First-principles data

crystal & symmetry & system & method & remark & result & observed \\
\hline
uranium dodecaboride & Fm$\bar{3}$m, No. 225 & (001) surface, film thickness 7.4 Å & HSE06 & - & theoretical band gap 0.00 eV & bulk UB12 (cubic UB12 type, Fm-3m): band gap 0 eV (a metal, no gap) \\
LaIrSiN & P4/nmm, No. 129 & carbon atom occupying a nitrogen lattice site, sublattice concentration 1/8 & PBEsol & - & substitution energy 2.59 eV & - \\
Sc$_{3}$SiC & Pm$\bar{3}$m, No. 221 & germanium atom occupying a silicon lattice site, sublattice concentration 1/7 & LDA & - & density of states within about 0.4 eV of the Fermi level 0.441 states/eV per atom & - \\
HfRhPtAl & I-4m2 & Si substituting for Al, 1 in 8 & PBEsol+DMFT & - & largest lasting moment of a d shell in the paramagnet 0.068 μB; largest instantaneous moment of a d shell 1.192 μB & - \\
Pt$_{4}$SSe$_{5}$Te$_{2}$ & P3m1, No. 156 & arsenic atom occupying a tellurium lattice site (site 1 of 2), sublattice concentration 1/6 & MS1 & doubtful: it includes the strain energy of another functional's geometry & substitution energy 0.01 eV & - \\
L12 NbRu$_{3}$ & Pm$\bar{3}$m, No. 221 & silicon atom occupying a niobium lattice site, 25% Si doping & HSE06 & - & density of states within about 0.4 eV of the Fermi level 0.791 states/eV per atom & - \\
BaMg$_{3}$Ga$_{2}$ & P$\bar{1}$, No. 2 & - & r2SCAN & - & density of states within about 0.4 eV of the Fermi level 0.446 states/eV per atom & - \\
V$_{7}$Al & R$\bar{3}$m, No. 166 & germanium atom occupying an aluminum lattice site, sublattice concentration 1/4 & HSE06 & - & density of states within about 0.4 eV of the Fermi level 0.841 states/eV per atom & - \\
YSc2InN4 & Imma & (110) surface, 6.9 Å film & r2SCAN & - & theoretical smallest direct gap 1.593 eV & - \\
GeBi$_{4}$S$_{7}$ & Cm, No. 8 & antimony atom occupying a bismuth lattice site (site 2 of 4), sublattice concentration 1/12 & r²SCAN+rVV10+SOC & - & substitution energy 0.06 eV & - \\
silicon monosulfide & - & neutral sulfur on the silicon site in a sheet, supercell size: 48 atoms & r2SCAN & doubtful & work function 5.81 eV & - \\
Au$_{5}$Cu$_{4}$Al & P4/mmm, No. 123 & neutral gold on the copper site (next to 1 Al, 8 Au and 5 Cu), 40-atom simulation cell, with respect to the elemental phases & optPBE-vdW & doubtful: it includes the strain energy of another functional's geometry & formation energy 0.48 eV & - \\